| Compound | Symmetry | Method | Bulk modulus K [GPa] |
|---|---|---|---|
| Mg<sub>3</sub>La<sub>3</sub>Tl<sub>2</sub>Ga | P-6, No. 174 | PET-OMat-S (machine-learned potential) | 46 |